CH₃C(CH₃)O/TiSi₂(021) adsorption system (C49 phase, Si outermost layer, axes ordered a < c < b); rev-vdW-DF2 (remark: the surface itself rearranges); zero-point energy change on adsorption: 0.05 eV; net Bader charge on the adsorbate: -1.06 e; work function change on adsorption (one adsorbate per 1.36 nm²): -0.36 eV; highest harmonic wavenumber of the adsorbate: 3008 cm-1
adsorbed HI on the Al-terminated γ-TiAl(110) surface; rev-vdW-DF2; zero-point energy change on adsorption: 0.02 eV; net Bader charge on the adsorbate: -0.08 e; work function change on adsorption (one adsorbate per 1.37 nm²): -0.12 eV; highest harmonic wavenumber of the adsorbate: 2034 cm-1
C2H6 adsorbed on Al/Ni-terminated NiAl(110); rev-vdW-DF2; zero-point energy change on adsorption: 0.01 eV; net Bader charge on the adsorbate: -0.05 e; work function change on adsorption (one adsorbate per 0.94 nm²): -0.08 eV; highest harmonic wavenumber of the adsorbate: 3004 cm-1
O2 adsorbed on Hf/N-terminated HfN(100); rev-vdW-DF2 (remark: the program warned about an electronic state); zero-point energy change on adsorption: 0.05 eV; net Bader charge on the adsorbate: -1.25 e; work function change on adsorption (one adsorbate per 1.03 nm²): 0.73 eV; highest harmonic wavenumber of the adsorbate: 827 cm-1
adsorbed Br atom on Mo(111); rev-vdW-DF2; zero-point energy change on adsorption: 0.02 eV; net Bader charge on the adsorbate: -0.55 e; work function change on adsorption (one adsorbate per 1.2 nm²): 0.03 eV; highest harmonic wavenumber of the adsorbate: 153 cm-1
TaF₄ adspecies on the Al termination of Al₃Ta(110); rev-vdW-DF2; zero-point energy change on adsorption: 0.01 eV; net Bader charge on the adsorbate: -1.89 e; work function change on adsorption (one adsorbate per 1.4 nm²): 0.02 eV; highest harmonic wavenumber of the adsorbate: 461 cm-1
CH3CHCH2 adsorbed on Si-terminated tetragonal MoSi2(112); rev-vdW-DF2; zero-point energy change on adsorption: 0.05 eV; net Bader charge on the adsorbate: -1.15 e; work function change on adsorption (one adsorbate per 1.24 nm²): -0.26 eV; highest harmonic wavenumber of the adsorbate: 2989 cm-1
CH3NH2 adsorbed on Si-terminated TiSi(210) (axes b < c < a); rev-vdW-DF2; zero-point energy change on adsorption: 0.08 eV; net Bader charge on the adsorbate: 0.03 e; work function change on adsorption (one adsorbate per 0.97 nm²): -0.88 eV; highest harmonic wavenumber of the adsorbate: 3416 cm-1